Computed values

[DFT-r2SCAN] Sr2Se3 (I4_1md): lowest zone-centre optic mode frequency (negative when imaginary) = 14.86 cm-1
[DFT-PBEsol] ScZrCo4 (F-43m): lowest zone-centre optic mode frequency (negative when imaginary) = 131.9 cm-1, electron-phonon coupling parameter = 0.299, electronic mean free path ℓ at 300 K = 3.267 nm